Crystal  Symmetry  Method  Result
tetragonal MgZr4Au5  P4/mmm, tetragonal  r2SCAN  worst-axis ρ_0λ 14.2 ×10⁻¹⁶ Ω m²; transport spin polarization P_t 3 %
Ag3SbI2Cl6  C2/m  r²SCAN+rVV10  minimum antimony–chlorine bond distance d_min 2.43 Å; minimum silver–iodine bond distance d_min 2.79 Å
tetragonal YScInAl  P4mm, tetragonal  r2SCAN  plasma energy 3.25 eV; r.m.s. Fermi speed 4.39 ×10⁵ m/s; electrical resistivity times electron MFP 24.1 ×10⁻¹⁶ Ω m²; minimum plasma frequency 3.06 eV; ħω_p (max) 3.35 eV; resistivity scaling figure of merit ρλ for the best axis 23.0 ×10⁻¹⁶ Ω m²
Ba2MgFeO6  Fm-3m  r²SCAN+U  local magnetic moment on Fe 2.56 Bohr magnetons; local magnetic moment on O 0.18 Bohr magnetons
cubic VMnRuSi  F-43m, cubic  r2SCAN  Fermi-level density of states 0.16 per eV per atom
rhombohedral Rb2K2CdAs2  R-3m, rhombohedral  r²SCAN+rVV10  minimum cadmium–arsenic bond distance d_min 2.47 Å; minimum rubidium–arsenic bond distance d_min 3.46 Å; minimum potassium–arsenic bond distance d_min 3.48 Å
Ba3Sn2As4  P21/c  r²SCAN+rVV10  elastic constant C46 9.6 GPa
tetragonal Y2CuZn  P4/mmm, tetragonal  r2SCAN  Y 4d orbital occupancy per atom 2.4; occupied Y 4d band centre relative to E_F -1.91 eV; Cu 3d orbital occupancy per atom 9.7; occupied Cu 3d band centre relative to E_F -3.18 eV; Zn 3d orbital occupancy per atom 9.9; occupied Zn 3d band centre relative to E_F -7.29 eV